{"formula": "bare monoclinic HfO2(-111)", "case": "ordered monolayer of the carboxylic acid C12H24O2 (R-COOH → RCOO* + H*, R = undecyl, H* on a surface anion), 4.58 molecules per nm², 2 per cell", "xc": "rev-vdW-DF2", "gauche defect count of the molecular tails [per cell]": 0, "mean molecule–substrate bond count [per molecule]": 1.5, "average distance from the adsorbate's O to the surface Hf atoms it is bonded to [Å]": 2.18}
{"formula": "hydroxylated α-Al2O3(0001) surface with 15.3 bridging OH groups per nm²", "case": "ordered monolayer of the aminosilane C15H35NSi (O-H* + R-SiMe2(NMe2) → O-SiMe2R* + HNMe2, R = undecyl), 2.56 molecules per nm², 2 per cell", "xc": "rev-vdW-DF2", "gauche defect count of the molecular tails [per cell]": 0, "mean molecule–substrate bond count [per molecule]": 1, "average distance from the adsorbate's Si to the surface O atoms it is bonded to [Å]": 1.67}
{"formula": "bare Mo(110) substrate", "case": "ordered monolayer of the sulfonic acid C12H26O3S (R-SO3H → RSO3* + ½ H2, R = dodecyl), 3.58 molecules per nm², 1 per cell", "xc": "rev-vdW-DF2", "gauche defect count of the molecular tails [per cell]": 0, "mean molecule–substrate bond count [per molecule]": 3, "average distance from the adsorbate's O to the surface Mo atoms it is bonded to [Å]": 2.26}
{"formula": "bare TiN(100) surface", "case": "ordered monolayer of the phosphonic acid C4H11O3P (R-PO(OH)2 → RPO3* + H2, R = butyl), 4.48 molecules per nm², 2 per cell", "xc": "rev-vdW-DF2", "gauche defect count of the molecular tails [per cell]": 0, "mean molecule–substrate bond count [per molecule]": 2.5, "average distance from the adsorbate's O to the surface Ti atoms it is bonded to [Å]": 1.91}
{"formula": "bare Au(111) substrate", "case": "ordered monolayer of the alkyne C10H18 (R-C≡CH → RCC* + ½ H2, R = octyl), 3.92 molecules per nm², 2 per cell", "xc": "rev-vdW-DF2", "remark": "without the herringbone reconstruction", "gauche defect count of the molecular tails [per cell]": 0, "mean molecule–substrate bond count [per molecule]": 3, "average distance from the adsorbate's C to the surface Au atoms it is bonded to [Å]": 2.28}
{"formula": "bare GaN(10-10)", "case": "ordered monolayer of the thiol C18H38S (R-SH → RS* + H*, R = octadecyl, H* on a surface anion), 3.04 molecules per nm², 1 per cell", "xc": "rev-vdW-DF2", "gauche defect count of the molecular tails [per cell]": 0, "mean molecule–substrate bond count [per molecule]": 1, "length of the bond between the molecule's sulfur atom and the surface gallium atom [Å]": 2.25}
{"formula": "bare W(110)", "case": "ordered monolayer of the thiol C10H5F17S (R-SH → RS* + ½ H2, R = 1H,1H,2H,2H-perfluorodecyl), 2.36 molecules per nm², 1 per cell", "xc": "rev-vdW-DF2", "gauche defect count of the molecular tails [per cell]": 0, "mean molecule–substrate bond count [per molecule]": 3, "average distance from the adsorbate's S to the surface W atoms it is bonded to [Å]": 2.47}
{"formula": "OH-terminated α-quartz SiO2(0001) with 9.7 geminal OH groups per nm²", "case": "ordered monolayer of the silanetriol C11H24O3Si (O-H* + R-Si(OH)3 → O-Si(OH)2R* + H2O, R = undec-10-enyl), 3.25 molecules per nm², 2 per cell", "xc": "rev-vdW-DF2", "remark": "the silanes aren't cross-linked; includes a rearrangement of the surface", "gauche defect count of the molecular tails [per cell]": 0, "mean molecule–substrate bond count [per molecule]": 1, "average distance from the adsorbate's Si to the surface O atoms it is bonded to [Å]": 1.66}
{"formula": "bare (101)-oriented anatase TiO2 substrate", "case": "ordered monolayer of the sulfonic acid C18H38O3S (R-SO3H → RSO3* + H*, R = octadecyl, H* on a surface anion), 3.45 molecules per nm², 2 per cell", "xc": "rev-vdW-DF2", "gauche defect count of the molecular tails [per cell]": 0, "mean molecule–substrate bond count [per molecule]": 1.5, "average distance from the adsorbate's O to the surface Ti atoms it is bonded to [Å]": 2.06}
{"formula": "bare monoclinic ZrO2(-111)", "case": "ordered monolayer of the carboxylic acid C5H10O2 (R-COOH → RCOO* + H*, R = butyl, H* on a surface anion), 2.25 molecules per nm², 1 per cell", "xc": "rev-vdW-DF2", "gauche defect count of the molecular tails [per cell]": 0, "mean molecule–substrate bond count [per molecule]": 2, "average distance from the adsorbate's O to the surface Zr atoms it is bonded to [Å]": 2.24}
{"formula": "bare Ru(0001) substrate", "case": "ordered monolayer of the thiol C8H18S (R-SH → RS* + ½ H2, R = octyl), 4.54 molecules per nm², 2 per cell", "xc": "rev-vdW-DF2", "gauche defect count of the molecular tails [per cell]": 0, "mean molecule–substrate bond count [per molecule]": 3, "average distance from the adsorbate's S to the surface Ru atoms it is bonded to [Å]": 2.54}
{"formula": "bare Cu(100) substrate", "case": "ordered monolayer of the alkyne C14H26 (R-C≡CH → RCC* + ½ H2, R = dodecyl), 4.51 molecules per nm², 2 per cell", "xc": "rev-vdW-DF2", "gauche defect count of the molecular tails [per cell]": 0, "mean molecule–substrate bond count [per molecule]": 6, "average distance from the adsorbate's C to the surface Cu atoms it is bonded to [Å]": 2.16}